{"compound": "hydroxylated monoclinic HfO₂ (-111) facet with 2.3 terminal OH and 2.3 μ-OH groups per nm²", "system": "surface Hf atom (bonded to 6 O, and to N of the adsorbate; 1.7 Å below the adsorbate-free surface's top heavy atom; one of 2 alike) beside intact adsorbed Zr(NMe2)4, surface coverage 0.76 nm⁻²", "method": "r2SCAN on r2SCAN+rVV10 geometries", "remark": "at best metastable, as a reacted form is lower", "net Bader charge of the hafnium atom in the ground state [e]": 2.65, "Bader charge of Hf with the core hole (hole charge included) [e]": 2.77, "max–min spread in initial-state Hf 4f7/2 chemical shifts among like atoms [eV]": 0.21}
{"compound": "Ge", "space_group": "Fd-3m", "system": "60° perfect dislocation, Burgers vector 1/2⟨110⟩, line along ⟨110⟩, glide plane (111), core structure: shuffle set, reconstructed, split or spread over 6 Å, dipole array with cores 18 Å apart", "method": "r2SCAN", "remark": "not checked against measurements; the cell has little or no gap, so it may not be converged", "smallest Ge-Ge bond distance in the core region [angstrom]": 2.38, "upper limit of the germanium–germanium bond lengths at the core [angstrom]": 2.82}
{"compound": "pristine Cu(100)", "system": "ordered monolayer of the amine C8H19N (R-NH2 → RNH2*, R = octyl), 5.26 molecules/nm², 2 per cell", "method": "optB88-vdW on rev-vdW-DF2 geometries", "remark": "this kind of calculation missed its lab check; such changes were mostly too negative; noisy by about 0.05 eV", "Φ_coated − Φ_uncoated [eV]": -2.76}
{"compound": "W adatom on Ru(10-10)", "method": "RPBE", "remark": "the same calculation in r2SCAN+rVV10 missed its lab check on barriers; the program warned about an electronic state; the slab's magnetism may be an artefact", "adatom migration barrier for hopping in the most favourable direction [eV]": 0.453, "adatom migration barrier for hopping in the second most favourable direction [eV]": 1.198, "activation energy for adatom exchange with a surface atom [eV]": 1.450}
{"compound": "Ga(NMe2)3 adsorbed on hydroxylated wurtzite ZnO(10-10), with 3.0 terminal OH, 3.0 bridging OH and 3.0 H2O per nm²", "system": "coverage 0.75 per nm², reacted: GaC6H19N3 (with H from the surface, on O)", "method": "ωB97M-V//r2SCAN+rVV10", "remark": "not checked against measurements; counts from the monomer, though the vapour can be largely dimers; other products may be lower", "adsorption energy with surface reaction, referenced to the gas-phase molecule (exothermic negative) [eV]": -2.31}
{"compound": "TiN(100) surface carrying 1.4 adsorbed fluorine atoms per nm², with no adsorbates beforehand", "system": "reaction F(g) → F(surface), 0.71 nm² surface cell", "method": "rev-vdW-DF2//r2SCAN+rVV10", "remark": "not checked against measurements", "mean ΔE_rxn from zero up to this coverage [eV]": -5.51}
{"compound": "a-InGaZnO (In:Ga:Zn = 1:2:1)", "system": "Ga atom (bonded to 4 O; 3.92 Å from the defect) at interstitial H (charge +1; as a hydroxyl; nearest metals Ga at 2.4 Å, In at 2.6 Å, In at 2.7 Å, In at 2.9 Å and In at 3.0 Å)", "method": "LAK on r2SCAN geometries", "remark": "such values missed their lab check; a learned potential made the glass", "⁷¹Ga QCC (C_Q) [MHz]": -10.4}
{"compound": "polar Pca2₁ Hf₀.₅Zr₀.₅O₂ containing Y on 6.25% of cation sites together with compensating O-site vacancies on 1.56% of O sites", "system": "(001) film, biaxial strain ε = +3%, one quasi-random cation arrangement in a Hf₁₅Zr₁₅Y₂O₆₃ cell", "method": "HSE06 on r2SCAN+rVV10 geometries", "remark": "not checked against measurements", "calculated electronic band gap (counting any defect levels) [eV]": 4.89}